First-principles data

Within PBEsol, TiTeSe4 (#65) (at 1.5 GPa) is found to have a mean atomic volume of 24.9 A^3/atom.
Within MACE-MPA-0 (machine-learned potential), CuAuBi2S4 (#6) (+1.5% biaxial strain in the (001) plane) is found to have an elastic strain energy of 2.206 meV per atom and an average in-plane stress (σxx + σyy)/2 (tensile > 0) of 0.974 GPa.